Computed values

TiAl3 (space group I4/mmm), interstitial P, under 1 bar each of PH3 and H2, if no compound forms by RPBE on rescaled r2SCAN geometries (remark: not checked against measurements) → base-10 logarithm of the solid solubility of phosphorus at 100 °C in atoms per matrix atom -20.8, base-10 logarithm of the solid solubility of phosphorus at 400 °C in atoms per matrix atom -11.3, base-10 logarithm of the solid solubility of phosphorus at 800 °C in atoms per matrix atom -6.8
cubic Mo3 Si1 (space group Pm-3n), P_i, PH3 and H2 partial pressures of 1 bar each, compound formation neglected by DFT (r2SCAN) (remark: not checked against measurements) → base-10 logarithm of the solid solubility of phosphorus at 100 °C in atoms per matrix atom -71.4, base-10 logarithm of the solid solubility of phosphorus at 400 °C in atoms per matrix atom -39.0, base-10 logarithm of the solid solubility of phosphorus at 800 °C in atoms per matrix atom -23.8
cubic Co (space group Fm-3m), P_i, FM, p(PH3) = p(H2) = 1 bar, compound formation neglected by RPBE (remark: not checked against measurements) → base-10 logarithm of the solid solubility of phosphorus at 100 °C in atoms per matrix atom -18.2, base-10 logarithm of the solid solubility of phosphorus at 400 °C in atoms per matrix atom -9.5, base-10 logarithm of the solid solubility of phosphorus at 800 °C in atoms per matrix atom -5.3
cubic N1 Ti1 (space group Fm-3m), P_i, P_N plus the kicked-out N atom, p_PH3 = p_H2 = 1 bar, competing compounds not considered by r2SCAN+rVV10 on rescaled r2SCAN geometries (remark: not checked against measurements; the small cell strains the interstitial, raising its energy) → base-10 logarithm of the solid solubility of phosphorus at 100 °C in atoms per matrix atom -111.0, base-10 logarithm of the solid solubility of phosphorus at 400 °C in atoms per matrix atom -61.0, base-10 logarithm of the solid solubility of phosphorus at 800 °C in atoms per matrix atom -37.7
cubic Ni (space group Fm-3m), P–vacancy complex, ferromagnetic phase exposed to P2 at 1 bar, equilibrated vacancy population, in the absence of compound formation by r2SCAN on rescaled RPBE geometries (remark: not checked against measurements; this functional tends to overestimate metals' moments; beyond the dilute limit, so only a formal value) → base-10 logarithm of the solid solubility of phosphorus at 100 °C in atoms per matrix atom 18.3, base-10 logarithm of the solid solubility of phosphorus at 400 °C in atoms per matrix atom 8.5, base-10 logarithm of the solid solubility of phosphorus at 800 °C in atoms per matrix atom 4.0
tetragonal Al3 Ru2 (space group I4/mmm), P_i, PH3 and H2 partial pressures of 1 bar each, compound formation neglected by PBEsol on rescaled r2SCAN geometries (remark: not checked against measurements) → base-10 logarithm of the solid solubility of phosphorus at 100 °C in atoms per matrix atom -29.2, base-10 logarithm of the solid solubility of phosphorus at 400 °C in atoms per matrix atom -16.2, base-10 logarithm of the solid solubility of phosphorus at 800 °C in atoms per matrix atom -10.0
cubic W (space group Pm-3n), P_i, at 1 bar P2, assuming no compound formation by RPBE on rescaled r2SCAN geometries (remark: not checked against measurements) → base-10 logarithm of the solid solubility of phosphorus at 100 °C in atoms per matrix atom -46.7, base-10 logarithm of the solid solubility of phosphorus at 400 °C in atoms per matrix atom -28.2, base-10 logarithm of the solid solubility of phosphorus at 800 °C in atoms per matrix atom -19.5